compound, system, theory, remark, smallest eigenvalue of the on-site force-constant matrix of As [eV/Å²], middle eigenvalue of the on-site force-constant matrix of As [eV/Å²], largest eigenvalue of the on-site force-constant matrix of As [eV/Å²]
beta-Si₃N₄, "As_N defect, N(6h) site, charge -2, As displaced off the lattice site", HSE06, its small supercell probably lowers the symmetry, 7.5, 21.4, 30.7